Simulation summary

- amorphous InGaZnO_x (In/Ga/Zn molar ratio 1/2/1), In atom (bonded to 5 O; to 6 O without the defect; 2.58 Å from the defect) at an O vacancy holding one H (charge -1; as H on metal; the missing O was bonded to 3 Ga; nearest metals In at 1.6 Å, Zn at 1.7 Å, In at 2.6 Å, Ga at 2.7 Å and Zn at 3.9 Å): DFT-r2SCAN (remark: not checked against measurements; a learned potential made the glass; metals trap two of the electrons, and in HSE06 such forms are almost never as stable as charge +1; without the cell's charged background, about 0.2 eV higher per unit of positive charge; with the core hole its sign may differ) initial-state In 1s binding-energy shift (relative to its element's mean in the defect-free film) -0.09 eV, initial-state In 1s binding-energy shift (relative to the same atom without the defect) -0.20 eV